Computed values

r2SCAN gives the C_Ge–S_Ge complex in germanium (at the measured lattice, charge 0, C3v symmetry, local vibrational mode: the highest of 2, 2-fold degenerate) a Δω_harm (¹²C→¹³C at defect C) of -24.8 cm⁻¹.
r2SCAN predicts that the H_i defect in hexagonal lanthanum oxide (charge -1, D3d symmetry, local vibrational mode: the highest of 3, 2-fold degenerate) has a change in harmonic wavenumber upon deuteration at the defect's H site of -266.0 cm⁻¹ and a ν(H)/ν(D) (harmonic, H → D at the defect) of 1.368.
r2SCAN gives Si on In's site next to Si on In's site in bixbyite In2O3 [Ia-3] (charge +2, C1 symmetry, local vibrational mode: the 7th highest of 8 found about its light atoms) (remark: its lab check passed, but had no case like this; further local modes may be missing) a vibrational isotope shift Δν in the harmonic approximation with both Si atoms of the complex changed from ²⁸Si to ³⁰Si of -4.6 cm⁻¹.
r2SCAN predicts that the In_Ga–Si_Ga complex in beta-gallium oxide [C2/m] (charge +1, at a 6-fold site of Ga and a 4-fold site of Ga, C1 symmetry, local vibrational mode: the 2nd highest of 4) (remark: its lab check passed, but had no case like this) has a change in harmonic wavenumber when the defect's silicon-28 atom is replaced by silicon-30 of -10.9 cm⁻¹ and a change in harmonic vibrational frequency on ¹⁸O labelling of one ¹⁶O lying 1.64 Å from the Si of the defect of -16.9 cm⁻¹.